| crystal | space group | case | functional | surface energy [J m-2] |
|---|---|---|---|---|
| Cd4OS3 | Pmn21 | (230) surface | r2SCAN | 0.5 |
| Au2InAlO4 | P-3m1 | (11-20) surface | r2SCAN | 0.8 |
| Ag8Cd15Ga8SnS32(1-11) surface | P1, triclinic | - | r2SCAN | 0.4 |
| AgHg2InTe4 | I-42m | (110) surface | r²SCAN+rVV10 | 0.3 |